Simulation summary

Formula  Case  Theory  Remark  Result
bare W(110) slab  reaction Hf(MeCp)2Me(OMe) → C14H19HfO* + H* (by C-H scission; Hf(MeCp)2Me(OMe) = methoxo(methyl)bis(methylcyclopentadienyl)hafnium) at a full inhibitor layer of ethanol (bound by EtOH → C2H5O* + ½ H2; 6.7 per nm²), surface cell area 1.48 nm², p = 10 Pa  transition-state theory on optB88-vdW//r²SCAN+rVV10  not checked against measurements; an unconfirmed saddle; its electronic state is in doubt; the inhibitors move aside, over an unknown barrier; with estimated vibrations  Arrhenius activation energy at 250 °C, relative to the adsorbed state 2.78 eV; log k (base 10, k in s⁻¹) for the surface reaction from the adsorbed state at 250 °C -16.1; log10 of the probability of reaction per gas-surface collision at 250 °C -26.7
a-HfO2 (6.7 OH/nm²)  reaction [C4H9O3P]H* + MoO2Cl2 → [C4H9O3P]MoO2Cl* + HCl at a full inhibitor layer of butylphosphonic acid (bound by BuPO3H2 + OH* → PC4H10O3* + H2O; 3.3 per nm²), surface cell area 1.19 nm², p = 10 Pa  transition-state theory on HSE06-D3(BJ)//r²SCAN+rVV10  not checked against measurements; an unconfirmed saddle; one patch of a glass that a learned potential made; with estimated vibrations  Arrhenius activation energy at 400 °C, relative to the adsorbed state 0.84 eV; log k (base 10, k in s⁻¹) for the surface reaction from the adsorbed state at 400 °C 7.0; log10(k_rev/s⁻¹) at 400 °C 9.4; log10 of the probability of reaction per gas-surface collision at 400 °C -5.3
amorphous Si2N2O slab bearing NH2 (1.7 nm⁻²), OH (3.4 nm⁻²) and NH (3.4 nm⁻²)  reaction O-H* + MoO2Cl2 → O-MoO2Cl* + HCl at a full inhibitor layer of (dimethylamino)trimethylsilane (bound by SiMe3(NMe2) + H* → SiC3H9* + C2H7N; 2.5 per nm²), less one molecule per cell,, surface cell area 1.18 nm², p = 10 Pa  transition-state theory on rev-vdW-DF2//r²SCAN+rVV10  not checked against measurements; its edge-sharing tetrahedra may be unusually reactive; one patch of a glass that a learned potential made; the slab has a lower form; with estimated vibrations  Arrhenius activation energy at 400 °C, relative to the adsorbed state 0.43 eV; log k (base 10, k in s⁻¹) for the surface reaction from the adsorbed state at 400 °C 10.0; log10 of the probability of reaction per gas-surface collision at 400 °C -2.4
TiN(111), with a full layer of O in the places of the next N, and H on one O in three  reaction O-H* + MoCp2H2 → O-MoH(C5H5)2* + H2 (MoCp2H2 = bis(cyclopentadienyl)dihydridomolybdenum), 0.93 nm² cell, gas at 10 Pa  transition-state theory on rev-vdW-DF2//r²SCAN+rVV10  this method missed its lab check on sticking probabilities; from a constrained structure, not a true saddle; with estimated vibrations  Arrhenius activation energy at 250 °C, relative to the adsorbed state 1.30 eV; log k (base 10, k in s⁻¹) for the surface reaction from the adsorbed state at 250 °C 0.3; log10 of the probability of reaction per gas-surface collision at 250 °C -9.1
a-Si3N4 slab terminated by NH2 (4.3 nm⁻²) and NH (4.3 nm⁻²)  reaction [C6H5S]* + HfCp(NMe2)3 → NMe2* + [C6H5S]Hf(C5H5)(NMe2)2 (HfCp(NMe2)3 = (cyclopentadienyl)tris(dimethylamido)hafnium) at a full inhibitor layer of benzenethiol (bound by PhSH + NH2* → C6H5S* + NH3; 3.4 per nm²), surface cell area 1.16 nm², p = 10 Pa  transition-state theory on ωB97M-V//r²SCAN+rVV10  not checked against measurements; from a constrained structure, not a true saddle; its edge-sharing tetrahedra may be unusually reactive; one patch of a glass that a learned potential made; the slab has a lower form; with estimated vibrations  Arrhenius activation energy at 250 °C, relative to the adsorbed state 5.64 eV; log k (base 10, k in s⁻¹) for the surface reaction from the adsorbed state at 250 °C -43.4; log10 of the probability of reaction per gas-surface collision at 250 °C -55.0
a-SiO2 (4.1 OH/nm²)  reaction O-H* + HfCl4 → O-HfCl3* + HCl at a full inhibitor layer of 2,2,6,6-tetramethyl-3,5-heptanedione (enol) (bound by Hthd + OH* → C11H19O2* + H2O; 1.4 per nm²), surface cell area 1.45 nm², p = 10 Pa  transition-state theory on ωB97M-V//r²SCAN+rVV10  not checked against measurements; a higher saddle may lie on the way; an unconfirmed saddle; one patch of a glass that a learned potential made; the reference layer relaxed to a lower form; the slab has a lower form; with estimated vibrations  Arrhenius activation energy at 250 °C, relative to the adsorbed state 0.60 eV; log k (base 10, k in s⁻¹) for the surface reaction from the adsorbed state at 250 °C 7.4; log10(k_rev/s⁻¹) at 250 °C 11.2; log10 of the probability of reaction per gas-surface collision at 250 °C -0.3
a-Al2O3 (7.2 OH/nm²)  reaction [CHO2]* + Mo(CO)6 → [CHO2]Mo(CO)5* + CO at a full inhibitor layer of HCOOH (bound by HCOOH + OH* → CHO2* + H2O; 4.5 per nm²), surface cell area 1.11 nm², p = 10 Pa  transition-state theory on rev-vdW-DF2//r²SCAN+rVV10  not checked against measurements; one patch of a glass that a learned potential made; the slab has a lower form; with estimated vibrations  Arrhenius activation energy at 250 °C, relative to the adsorbed state 1.26 eV; log k (base 10, k in s⁻¹) for the surface reaction from the adsorbed state at 250 °C 0.6; log10(k_rev/s⁻¹) at 250 °C 7.5; log10 of the probability of reaction per gas-surface collision at 250 °C -12.8
bare Cu(111) slab  reaction RuO4 → RuO4* (between the inhibitors) at a full inhibitor layer of benzotriazole (bound by benzotriazole → C6H4N3* + ½ H2; 4.7 per nm²), less one molecule per cell,, surface cell area 1.48 nm², p = 10 Pa  transition-state theory on r²SCAN+rVV10  not checked against measurements; from a constrained structure, not a true saddle; the adsorbed precursor is ionized, so this holds only at about one per cell; the inhibitors move aside, over an unknown barrier; the top may be a constrained point on the way into the layer; with estimated vibrations  Arrhenius activation energy at 250 °C, relative to the adsorbed state 0.27 eV; log10 of the first-order pre-exponential factor for reaction of the adsorbed species in s⁻¹ at 250 °C 12.1; log k (base 10, k in s⁻¹) for the surface reaction from the adsorbed state at 250 °C 9.4
bare Ru(0001) slab  reaction RuO4 → RuO3* + O* at a full inhibitor layer of hexafluoroacetylacetone (enol) (bound by Hhfac → C5HO2F6* + ½ H2; 2.5 per nm²), surface cell area 1.57 nm², p = 10 Pa  transition-state theory on optB88-vdW//r²SCAN+rVV10  not checked against measurements; from a constrained structure, not a true saddle; its electronic state is in doubt; the rate leaves out the wait in a deeper state, so may be far too fast; the top may be a constrained point on the way into the layer; with estimated vibrations  Arrhenius activation energy at 250 °C, relative to the adsorbed state 0.58 eV; log k (base 10, k in s⁻¹) for the surface reaction from the adsorbed state at 250 °C 6.5; log10 of the probability of reaction per gas-surface collision at 250 °C -6.4
a-TiO2 (4.1 OH/nm²)  reaction O-[C3H9Si]* + MoCl5 → O-MoCl4* + [C3H9Si]Cl at a full inhibitor layer of (dimethylamino)trimethylsilane (bound by SiMe3(NMe2) + H* → SiC3H9* + C2H7N; 3.4 per nm²), less one molecule per cell,, surface cell area 1.46 nm², p = 10 Pa  transition-state theory on rev-vdW-DF2//r²SCAN+rVV10  not checked against measurements; from a constrained structure, not a true saddle; one patch of a glass that a learned potential made; the true top may be higher; with estimated vibrations  Arrhenius activation energy at 400 °C, relative to the adsorbed state 0.25 eV; log k (base 10, k in s⁻¹) for the surface reaction from the adsorbed state at 400 °C 11.3; log10(k_rev/s⁻¹) at 400 °C 9.5; log10 of the probability of reaction per gas-surface collision at 400 °C -2.4
bare Mo(110) slab  reaction IiPr → C9H15N2* + H* (by C-H scission; IiPr = 1,3-diisopropylimidazol-2-ylidene), surface cell area 1.12 nm², p = 10 Pa  transition-state theory on r²SCAN+rVV10  this method missed its lab check on sticking probabilities  Arrhenius activation energy at 250 °C, relative to the adsorbed state 0.63 eV; log10 of the first-order pre-exponential factor for reaction of the adsorbed species in s⁻¹ at 250 °C 12.4; log k (base 10, k in s⁻¹) for the surface reaction from the adsorbed state at 250 °C 6.3; log10(k_rev/s⁻¹) at 250 °C 1.4; log10 of the probability of reaction per gas-surface collision at 250 °C 0.0
AlN(0001) with 75% of the surface Al atoms bearing NH2 and 25% bearing NH3  reaction N-H* + MoO2(acac)2 → N-MoO(OH)(acac)2* (MoO2(acac)2 = bis(acetylacetonato)dioxomolybdenum), surface cell area 1.00 nm², p = 10 Pa  transition-state theory on optB88-vdW//r²SCAN+rVV10  r2SCAN+rVV10 missed its lab check on sticking probabilities; a higher saddle may lie on the way; crowded by its periodic images; other bonds change too; the polar slab has an unscreened field; with estimated vibrations  Arrhenius activation energy at 250 °C, relative to the adsorbed state 1.27 eV; log k (base 10, k in s⁻¹) for the surface reaction from the adsorbed state at 250 °C -1.2; log10(k_rev/s⁻¹) at 250 °C 4.7; log10(forward TOF / s⁻¹) at 250 °C, without the back reaction -5.4
bare Co(0001)  reaction [C4H9S]* + HfCl4 → Cl* + [C4H9S]HfCl3 at a full inhibitor layer of butanethiol (bound by BuSH → C4H9S* + ½ H2; 6.1 per nm²), less one molecule per cell,, 1.47 nm² cell, gas at 10 Pa  transition-state theory on r²SCAN+rVV10  not checked against measurements; from a constrained structure, not a true saddle; the products lie above the transition state; the top may be a constrained point on the way into the layer; with estimated vibrations  Arrhenius activation energy at 250 °C, relative to the adsorbed state 0.52 eV; log10 of the first-order pre-exponential factor for reaction of the adsorbed species in s⁻¹ at 250 °C 13.6; log k (base 10, k in s⁻¹) for the surface reaction from the adsorbed state at 250 °C 8.5; log10 of the probability of reaction per gas-surface collision at 250 °C -9.1
a-Ta2O5 (4.7 OH/nm²)  reaction O-H* + Hf(NMe2)4 → O-Hf(NMe2)3* + HNMe2 (Hf(NMe2)4 = tetrakis(dimethylamido)hafnium) at a full inhibitor layer of acetylacetone (enol) (bound by Hacac + OH* → C5H7O2* + H2O; 3.1 per nm²), surface cell area 1.27 nm², p = 10 Pa  transition-state theory on optB88-vdW//r²SCAN+rVV10  not checked against measurements; from a constrained structure, not a true saddle; one patch of a glass that a learned potential made; the slab has a lower form; with estimated vibrations  Arrhenius activation energy at 250 °C, relative to the adsorbed state 0.64 eV; log k (base 10, k in s⁻¹) for the surface reaction from the adsorbed state at 250 °C 2.3; log10(k_rev/s⁻¹) at 250 °C 5.0; log10 of the probability of reaction per gas-surface collision at 250 °C -7.1
amorphous WO3 with 4.1 OH/nm² (model of the native oxide on W)  reaction [C4H12NSi]H* + Hf(NMe2)4 → [C4H12NSi]Hf(NMe2)3* + HNMe2 (Hf(NMe2)4 = tetrakis(dimethylamido)hafnium) at a full inhibitor layer of bis(dimethylamino)dimethylsilane (bound by SiMe2(NMe2)2 + 2 H* → SiC4H13N* + C2H7N; 2.0 per nm²), less one molecule per cell,, surface cell area 1.46 nm², p = 10 Pa  transition-state theory on r²SCAN+rVV10  not checked against measurements; one patch of a glass that a learned potential made; with estimated vibrations  Arrhenius activation energy at 250 °C, relative to the adsorbed state 0.80 eV; log10 of the first-order pre-exponential factor for reaction of the adsorbed species in s⁻¹ at 250 °C 11.2; log k (base 10, k in s⁻¹) for the surface reaction from the adsorbed state at 250 °C 3.5; log10(k_rev/s⁻¹) at 250 °C 5.3; Ea for desorption of the gaseous product (Arrhenius, 250 °C) 0.63 eV; log10 of the frequency factor for desorption of the gaseous product in s⁻¹ at 250 °C 15.5
a-InGaZnO4 (6.9 OH/nm²)  reaction [C4H9S]* + MoO2Cl2 → Cl* + [C4H9S]MoO2Cl at a full inhibitor layer of butanethiol (bound by BuSH + OH* → C4H9S* + H2O; 5.2 per nm²), surface cell area 1.16 nm², p = 10 Pa  transition-state theory on rev-vdW-DF2//r²SCAN+rVV10  not checked against measurements; from a constrained structure, not a true saddle; one patch of a glass that a learned potential made; the slab has a lower form; the top may be a constrained point on the way into the layer; with estimated vibrations  Arrhenius activation energy at 400 °C, relative to the adsorbed state 0.50 eV; log k (base 10, k in s⁻¹) for the surface reaction from the adsorbed state at 400 °C 8.4; log10(k_rev/s⁻¹) at 400 °C 8.4; log10 of the probability of reaction per gas-surface collision at 400 °C -6.4